[DFT-PBEsol] RuWMoO8 (Cm), -1.5% biaxial strain in the (100) plane: longest W bond length in the first coordination shell = 2.140 Å, εzz (z normal to the (100) plane) = 1.063 %
[DFT-r2SCAN] Nb2MoWPt2Al10 (Fmm2), at 2.5 GPa: longest W bond length in the first coordination shell = 2.916 Å, volumetric change = -1.495 %
[DFT-r2SCAN] Ta3NbW2Ag2 (Pmm2), at 12 GPa: longest W bond length in the first coordination shell = 2.730 Å, volumetric change = -5.349 %
[DFT-r2SCAN] W5Te8 (C2/m), -0.75% uniaxial strain along [001]: longest W bond length in the first coordination shell = 3.039 Å, mean transverse normal strain = 0.168 %
[DFT-r2SCAN] WGeO4 (Pnna), +1% biaxial strain in the (001) plane: longest W bond length in the first coordination shell = 2.093 Å, εzz (z normal to the (001) plane) = -0.657 %
[DFT-r2SCAN] V2WSi6 (C222), -2% uniaxial strain along [001]: longest W bond length in the first coordination shell = 2.670 Å, mean transverse normal strain = 0.423 %
[r2SCAN+D3(BJ)] ordered WS1.5Se0.5 (Cm), -1.2% biaxial strain in the (100) plane: longest W bond length in the first coordination shell = 2.521 Å, εzz (z normal to the (100) plane) = 0.633 %
[DFT-r2SCAN] W3Mo2Ru3 (Pm), at 5 GPa: longest W bond length in the first coordination shell = 3.398 Å, volumetric change = -1.607 %
[DFT-r2SCAN] WMoP2Sb2 (Cm), -2.4% biaxial strain in the (001) plane: longest W bond length in the first coordination shell = 2.770 Å, εzz (z normal to the (001) plane) = 1.873 %
[DFT-r2SCAN] Ta3W2Mo (Cmmm): longest W bond length in the first coordination shell = 2.802 Å
[DFT-r2SCAN] WNi2 (Cmcm), +2% biaxial strain in the (001) plane: longest W bond length in the first coordination shell = 2.656 Å, εzz (z normal to the (001) plane) = -1.325 %
[DFT-r2SCAN] ordered W0.5Mo0.5 (Cmm2), +3% biaxial strain in the (001) plane: longest W bond length in the first coordination shell = 2.824 Å, εzz (z normal to the (001) plane) = -2.517 %